FePt3Ga (C2/c), (100) surface, 8.7 Å film
functional: HSE06
net magnetic moment μ: 0.83 μB/atom

ordered In₀.₁₂₅Ga₀.₈₇₅Sb (Pmm2), Ga_Sb⁰ defect (site 2 of 6), 32-site supercell
functional: r2SCAN
mean radial shift ⟨Δr⟩ of the defect's first neighbours (negative if inward): -0.162 Å
maximum change in position of a host atom: 0.221 Å

Sc₂PtPd, thin film exposing the (110) face, ~9 Å thick
functional: mBEEF
E_vac − EF: 3.71 eV

TiMoSi (P31m), Nb_Ti defect, site fraction 1/9
functional: PBEsol
density of electronic states g(E) within roughly 0.4 eV on either side of the Fermi level: 0.808 states/eV per atom

Ba7CaPb16 (Pm)
functional: PBEsol
ΔHf: -0.47 eV/atom

ZrRhAs (Pnma), (010) surface, 7.8 Å film
functional: PBEsol
E_vac − EF: 4.28 eV

Sb2Se2Te (R-3m), P substituting for Sb, 1 in 14
functional: rVV10
substitutional energy: 0.73 eV

Sc₃Fe₄Ge₂Si₂ (Immm)
functional: PBEsol+DMFT
remark: not the ground state
maximum dynamically screened moment of a d shell in the paramagnetic state: 0.880 μB
largest instantaneous d-shell moment m_inst: 1.917 μB

(010) Sc₂AlNbO₇ surface (Cm), 4.4 Å thick layer
functional: PBEsol
CBM depth below vacuum: 2.24 eV

(100) SrMnSb₂ surface (P4/nmm), 4.4 Å thick layer
functional: r2SCAN
remark: not the ground state
density of electronic states g(E) within roughly 0.2 eV on either side of the Fermi level: 0.307 states/eV per atom
DOS spin polarization near EF: -12.25 %
maximum local spin moment: 3.800 μB

Ta₂O₅ (Cmmm), Ir_Ta defect, site fraction 1/8
functional: SCAN+rVV10
remark: doubtful: differences from other cells or methods may come from unequal k-meshes, smearings or other settings
maximum local spin moment: 1.012 μB

(100) Ag₃CuIn surface (Pnma), 13.9 Å thick layer
functional: HSE12
remark: doubtful: it includes the strain energy of another functional's geometry
surface energy: 1.06 J/m2

(010) YB₂C surface (Pbam), 10.2 Å thick layer
functional: HSE06
calculated energy gap: 0.00 eV

Pt₃TeS₅ (Cm)
functional: TM
density of electronic states g(E) within roughly 0.4 eV on either side of the Fermi level: 0.170 states/eV per atom

Ga₇Te₁₀ (R32), Li_Te defect (site 3 of 5), site fraction 1/20
functional: PBEsol
substitutional energy: 0.03 eV

Sn₂PtS₆ (C2/m)
functional: rVV10
V/N: 22.1 Å³ per atom